First-principles data

crystal; symmetry; system; theory; density of states within about 0.4 eV of the Fermi level [states/eV per atom]
Au₁₃Cu₂; P1̄; Zn(Au) (site 6 of 7), 1 in 26; DFT (PBEsol); 0.291